crystal & symmetry & system & functional & remark & result \\
\hline
NaCl-type GaN with Ge on 6.25% of cation sites, compensated by 2.08% cation-site vacancies & - & stress-free, one quasi-random Ga44Ge3N48 cell & r²SCAN+rVV10 & - & mean Bader net atomic charge on gallium 1.76 e; mean Bader net atomic charge on germanium 2.14 e; mean Bader net atomic charge on nitrogen -1.75 e \\
sinoite (disilicon dinitride oxide) & - & interstitial gold atom & DD-RSH-CAM & a lower state may be missing; the carriers may be the host's own; this method missed its lab check on levels & 0–0 transition energy for hole capture starting from charge state 0 4.81 eV; lattice relaxation energy for hole capture by the 0 charge state 1.05 eV; mean phonon energy E_ph for capture of a hole by the 0 charge state 71 meV; lower bound on the electron–phonon coupling strength (Huang–Rhys S) for hole capture at defect charge 0 14.7; classical barrier ΔE_b for non-radiative hole capture in the 0 charge state 3.38 eV; emission peak energy for radiative hole capture in charge state 0 3.76 eV \\
Si dangling bond (backed by three O) with P in place of the Si near the interface of SiO2 on Si0.75Ge0.25(110) strained to Si & - & 4.3 Å into the amorphous SiO2 from interface 2 & r²SCAN & one site in one model; shallow levels aren't counted & defect charge q stable over the whole Si₀.₇₅Ge₀.₂₅ bandgap 0.00 e \\
the gas-phase reaction MoO(OH)4 → MoO(OH)3 + OH & - & - & r²SCAN-D4//PBE0-D3(BJ) & not checked against measurements & BDE_298 321.6 kJ/mol \\
reaction MoCp(CO)2(NO)* → Mo(cyclo[CCHCHCHCH])(CO)2(NO)* + H* on Mo(111) & - & - & harmonic transition-state theory on RPBE//rev-vdW-DF2 & the barrier may be too low, as DFT didn't follow the whole path; it probably has a faster way to split & log10 k_fwd (s⁻¹) at 200 °C 5.1; log10 k_fwd (s⁻¹) at 300 °C 6.7; log10 k_fwd (s⁻¹) at 400 °C 7.8; log10 of the reverse rate constant in s⁻¹ at 300 °C, per site at unit coverages 9.2; log10 of the probability of reaction per surface impingement from the gas at 300 °C 0.0 \\
gas-phase dissociative electron attachment e⁻ + nBuNH2 → nPr + CH2NH2⁻ & - & parent molecule: butylamine & CCSD(T)//ωB97X-D3(BJ) & not checked against measurements & thermochemical onset at 0 K 3.96 eV \\
pristine W(110) & - & full inhibitor layer of 1-hexene (bound by BuCHCH2 → C6H11* + ½ H2), 1.48 nm² cell, 3.4 molecules per nm² & RPBE//r²SCAN+rVV10 & r2SCAN+rVV10 missed its lab check on layers' densities and losses & mean per-molecule reaction energy (ΔE) 0.09 eV; energy change on re-adsorption of the most loosely bound inhibitor molecule 0.90 eV \\
hydrogen interstitial defect in a-Ga-Zn-O, Ga/Zn = 5/1 & - & 174-atom sample no. 5 & DD-PBE0 + transition-state theory with r²SCAN prefactors & a learned potential made the glass; the activation energy is too high, to judge by measurements & activation energy of the defect diffusion coefficient, charge +1, 100–400 °C 1.11 eV; log10 of the diffusion pre-exponential factor D_0 in cm²/s, charge state +1, 100 to 400 °C -2.1 \\
amorphous oxide of In and Ga in the atomic ratio 1:1 & - & O atom (bonded to 4 In; 3.61 Å from the defect) at interstitial H (charge +1; as a hydroxyl; nearest metals In at 2.6 Å, In at 2.7 Å, In at 2.7 Å, In at 3.0 Å and Ga at 3.0 Å) & LAK on r²SCAN geometries & such values missed their lab check; a learned potential made the glass; includes a lasting rearrangement of the glass & ¹⁷O quadrupolar coupling constant C_Q 2.51 MHz \\
SF₆ adsorbed on H-terminated 4H-SiC(0001), with one H on each top Si atom & - & coverage 1.02 per nm², intact & RPBE-D3//r²SCAN+rVV10 & not checked against measurements & electronic adsorption energy ΔE_ads, exothermic negative -0.16 eV \\
polar Pca2₁ phase of ZrO₂ with 12.5 cat.% Gd and 12.5 cat.% Nb & - & stress-free, one quasi-random Zr24Gd4Nb4O64 cell, single domain, axis 1 the long one and 3 along the polarization as counted from fluorite & HSE06 & not checked against measurements; the polar phase is strongly distorted & C44 63 GPa; C55 23 GPa; C66 68 GPa \\
pristine NiSi(010) in the Pnma setting, where b is the smallest lattice parameter & - & reaction [C6H5N]H* + HfCl4 → [C6H5N]HfCl3* + HCl at a full inhibitor layer of aniline (bound by aniline → C6H6N* + H*; 2.7 per nm²), 1.13 nm² cell & r²SCAN+rVV10 & not checked against measurements; other bonds change too; the slab has a lower form & ΔE_rxn (separated reactants → separated products) -0.08 eV \\
gaseous WCl5(C2H4)⁺ & - & singlet, cation of: pentachloro(ethylene)tungsten & ωB97X-D3(BJ) & - & Hirshfeld partial charge on tungsten 0.63 e; algebraically smallest Hirshfeld charge of an individual chlorine atom 0.02 e; most positive Cl net atomic charge by Hirshfeld partitioning 0.10 e; Hirshfeld fragment charge q(C2H4) 0.20 e \\
an adlayer of SiF on Rh(111) & - & 1.01 nm² cell & rev-vdW-DF2 & - & φ (coverage 7.9 nm⁻²) 5.98 eV; q_Bader per adsorbate (average, 7.9 nm⁻²) 0.86 e; φ (coverage 9.9 nm⁻²) 5.98 eV; q_Bader per adsorbate (average, 9.9 nm⁻²) 0.86 e; φ (coverage 12.9 nm⁻²) 6.33 eV; q_Bader per adsorbate (average, 12.9 nm⁻²) 0.67 e \\
CO adlayer on Al-terminated Al₃Ta(110) & - & 1.4 nm² cell & optB88-vdW//rev-vdW-DF2 & not checked against measurements & average adsorption energy per adsorbate at a coverage of 0.7 nm⁻² (negative if bound) -0.90 eV; average adsorption energy per adsorbate at a coverage of 2.2 nm⁻² (negative if bound) -0.85 eV; average adsorption energy per adsorbate at a coverage of 4.3 nm⁻² (negative if bound) -0.78 eV; average adsorption energy per adsorbate at a coverage of 6.5 nm⁻² (negative if bound) -0.80 eV; average adsorption energy per adsorbate at a coverage of 8.6 nm⁻² (negative if bound) -0.78 eV; average adsorption energy per adsorbate at a coverage of 10.8 nm⁻² (negative if bound) -0.76 eV \\
hydroxylated monoclinic HfO₂(-111) surface (2.3 terminal OH/nm², 2.3 bridging OH/nm²) & - & O atom (bonded to C and Si, and to Hf of the surface; one of 2 alike) of intact adsorbed SiPh(OMe)3, coverage 0.76 per nm² & PBEsol ΔSCF on r²SCAN+rVV10 geometries & its lab check passed, but had no case like this & O 1s binding energy (referenced to the vacuum level of the adsorbate-free surface, calibrated to one measured line) 537.67 eV; O 1s binding energy shift relative to the substrate peak 2.32 eV \\
clean (0001)-oriented α-Al₂O₃ surface & - & C atom (in C9H24HfN3; bonded to 2 H, N and C; C-N 1.49 Å, C-C 1.52 Å; one of 2 alike) of the adsorbed product of the step Hf(NEtMe)4 → Hf(NEtMe)3* + NEtMe*, coverage 0.73 per nm² & r²SCAN on r²SCAN+rVV10 geometries & the product may have lower forms & ground-state Bader charge of C 0.32 e; final-state partial charge on C from Bader analysis, including the charge of the core hole -0.75 e; extra electrons in the adsorbate's Bader volumes with the core hole relative to the ground state (overestimate of charge transfer) 0.13; CLS_max − CLS_min for C 1s over like atoms (initial state) 0.16 eV \\
TiN(111) with θ(O) = 1 at the next N sites and θ(H) = 1/3 on top of the O & - & reaction O-H* + MoO2Cl2 → O-MoO2Cl* + HCl at a full inhibitor layer of trimethoxy(propyl)silane (bound by Si(nPr)(OMe)3 + H* → SiC5H13O2* + CH4O; 1.8 per nm²), 1.62 nm² cell & r²SCAN+rVV10 & not checked against measurements; other bonds change too & ΔE_rxn (separated reactants → separated products) -0.09 eV \\
an O vacancy with added 2 H near the interface of amorphous Al2O3 on amorphous InGaZn4O7 & - & 5.2 Å into the amorphous Al2O3 from interface 1 & HISS & one site in one model; not checked against measurements & energy released on binding 2 free H atoms at constant charge 0 5.74 eV \\
rutile TiO₂ with 2 Al_Ti and 1 V_O per 16-f.u. cell & - & lowest arrangement found, (101) film at +2% biaxial strain, space group P1, the ideal rutile cell's axes & PBEsol & the same calculation in PBEsol on the r2SCAN+rVV10 structure missed its lab check; the rutile cell can't hold a distortion that may lower it; for one orientation of the dopants & high-frequency dielectric constant along a 5.93; ε_∞ along b 5.97; ε_∞ along c 7.36 \\
amorphous In-Ga-Zn oxide (In:Ga:Zn = 2:1:1) & - & O atom (bonded to 1 In, 1 Ga and 1 Zn; to 1 In, 1 Ga and 2 Zn without the defect; 3.93 Å from the defect) at an O vacancy holding two H (charge 0; as two H on metals; the missing O was bonded to 4 In; nearest metals In at 1.9 Å, In at 2.4 Å, In at 2.6 Å, In at 3.5 Å and In at 3.6 Å) & LAK on r²SCAN geometries & such values missed their lab check; a learned potential made the glass; includes a lasting rearrangement of the glass & ¹⁷O quadrupolar coupling constant C_Q 4.29 MHz \\
a-InGaZnO₄ & - & O atom (bonded to 2 Ga and 1 Zn; 1.77 Å from the defect) at interstitial H (charge -1; as a hydroxyl; nearest metals Ga at 2.5 Å, Ga at 2.7 Å, In at 2.8 Å, Ga at 3.2 Å and Zn at 3.2 Å) & HSE06 on r²SCAN geometries & such values missed their lab check; a learned potential made the glass; it may ionize in a larger cell; metals trap two of the electrons, and in HSE06 such forms are almost never as stable as charge +1; includes a lasting rearrangement of the glass & ¹⁷O quadrupolar coupling constant C_Q 3.28 MHz \\
Pt3 cluster on Ru(0001) & - & lowest form found, unreacted with the surface & r²SCAN+rVV10 & this method missed its lab check & −E_form per atom of the adsorbed cluster, relative to isolated adatoms (positive = stable) 0.28 eV; detachment energy of one atom to an isolated adatom 0.60 eV; ΔE per atom relative to bulk metal 0.25 eV; average binding energy per atom of the supported cluster, free-atom reference (positive = bound) 5.86 eV \\
wurtzite GaN & P63mc & Cr on Ga's site, charge 0, spin 3/2, about C1 symmetry, nucleus: Ga with 4 N at 1.95 Å, 3.2 Å from the atom with the most spin & DD-PBE0 on HSE06 geometries & the isotropic part lacks core polarization & ⁶⁹Ga isotropic hyperfine coupling 27.6 MHz; ⁶⁹Ga anisotropic hyperfine parameter b (A∥ = a + 2b) 1.29 MHz \\
dissociation of adsorbed MoO(OH) into adsorbed Mo(OH) and O on Mo/N-terminated β-Mo₂N(001) & - & - & r²SCAN+rVV10//rev-vdW-DF2 & the same calculation in rev-vdW-DF2 missed its lab check & energy barrier for the surface reaction from the adsorbed initial state 2.01 eV \\
amorphous SiO2 with 4.1 F per nm² & - & MoCl5 adsorbed, 1.45 nm² cell & transition-state theory on rev-vdW-DF2//r²SCAN+rVV10 & not checked against measurements; one patch of a glass that a learned potential made; the slab has a lower form & log10[k_des,mol (s⁻¹)] at 150 °C 12.3 \\
gas-phase dissociation MoCp(CO)2⁻ → MoCp(CO)⁻ + CO & - & - & ωB97M-V//ωB97X-D3(BJ) & not checked against measurements; a ground state's spin is unsure & ΔE_diss(0 K) 2.62 eV \\
a-C:H with 36 at.% H (modeled as C₉₆H₅₄) & - & one NH3 molecule & transition-state theory on r²SCAN+rVV10 & not checked against measurements; the glass is a bond-switching model; may hold only below about 10^4 Pa; for the intact gas, which may also react with the glass; uncertain by an order of magnitude or more; a real film may be far more permeable & median log10 gas permeability over 5 cells (mol·m⁻¹·s⁻¹·Pa⁻¹, dilute limit, 25 °C) -43.0 \\
gaseous IrOI⁺ & - & cation of: iodooxoiridium & ωB97M-V//ωB97X-D3(BJ) & a ground state's spin is unsure; spin-contaminated & GS spin multiplicity 2 \\
gas-phase reaction Mo(OMe)5 → Mo(OMe)4 + OMe & - & - & CCSD(T)//PBE0-D3(BJ) & not checked against measurements; a ground state's spin is unsure & BDE_298 310.7 kJ/mol \\
single Ga interstitial in a-C:H with 36% H content & - & Fermi level at mid-gap & r²SCAN+rVV10 on r²SCAN geometries & not checked against measurements; the glass is a bond-switching model; no lower charge was tried; charge or spin leaves the guest in some cells & charge state with the lowest formation energy 0.00 e \\
the aqueous cleavage of the Si-H bond of Si(OH)F2-H by F⁻ & - & 3 further explicit waters, etchant at 1 mol/L, associative path & r²SCAN-D4/SMD//B3LYP-D4 & this method missed its lab check; no saddle was found, so a constrained structure stands in for it & Gibbs free energy change at 25 °C from the separated reactants to transition state 1 (Si-F bond-forming step) 14.8 kJ/mol \\